Computed values

Pt8Sn (space group I4/mmm); r2SCAN meta-GGA; N(E) within ~0.2 eV of EF 0.941 states/eV per atom
MgScSe2 (space group P-3m1), N substituting for Se (next to 3 Mg and 3 Sc), 1 in 18; DFT-LDA; N(E) within ~0.4 eV of EF 0.340 states/eV per atom
Br2 Cd1 (space group P63mc), ultrathin sheet, 1L nanosheet; DFT-LDA; theoretical band-gap energy 3.31 eV [experiment: bulk Br2 Cd1 (R-3m): band gap 4.47 eV]
Al1 La3 O1 (space group Pm-3m), neutral V_Al center, 40-atom supercell, elemental reference states; BEEF-vdW; formation enthalpy 2.77 eV
As1 Ni5 Te2 (space group I4/mmm); r2SCAN+D3(BJ); atomic volume 15.9 A^3/atom
As1 La1 S1 Sr1 (space group R3m); DFT (PBEsol); lowest zone-centre optic mode frequency (negative when imaginary) 98.84 cm^-1
Rh1 Sb1 Y1 (space group F-43m), (110) surface plane, slab thickness = 11.4 Å; PET-OMat-S (machine-learned potential); E_surf 0.96 J m-2
As4 Ga2 Si1 Zn1 (space group I-42m); r2SCAN meta-GGA; incompressibility 74 GPa
Sr2VN3 (space group C2/c), (001) surface, 6.1 Å film; PET-OMAD-S (machine-learned potential); E_surf 1.00 J m-2
Ca8PN4 (space group F-43m), (001) surface, 15.7 Å film; r2SCAN meta-GGA; E_vac − EF 2.02 eV
I6 Nb1 Rb1 (space group R-3); PET-OMAD-S (machine-learned potential); c44 6.97 GPa; highest phonon frequency at q = 0 for the cell used in the calculation 166.8 cm^-1; Poisson's ratio from the Hill-averaged bulk and shear moduli 0.344; longitudinal wave speed cL in a polycrystal 1.718 km s⁻¹; transverse sound velocity vt of the polycrystalline aggregate 0.837 km s⁻¹; Debye temperature from elastic wave velocities 82.89 K
Mn1 Te6 Ti2, neutral V_Ti center in a sheet, 27-atom supercell, elemental reference states; r2SCAN meta-GGA (remark: doubtful: it includes the strain energy of another functional's geometry); formation enthalpy 3.77 eV
Pt2Si (space group I4/mmm), Co substituting for Pt, 1 in 16; HSE06 hybrid DFT (remark: doubtful: the cell's symmetry or starting geometry may have kept it from a lower structure); N(E) within ~0.4 eV of EF 0.352 states/eV per atom
TiRu2IrCo4 (space group C2/m), Fe substituting for Co (site 1 of 3), 1 in 16; r2SCAN meta-GGA (remark: doubtful: the cells may be in different spin or electronic states, so their differences needn't come from the stated change); substitution energy E_sub -3.19 eV
Ti3Nb (space group Amm2), (010) surface, 6.3 Å film; vdW-DF-cx (remark: doubtful: it includes the strain energy of another functional's geometry); E_surf 2.32 J m-2
Al1 Mo1 (space group Fd-3m), (001) surface plane, slab thickness = 7.7 Å; DFT (PBEsol); N(E) within ~0.2 eV of EF 0.806 states/eV per atom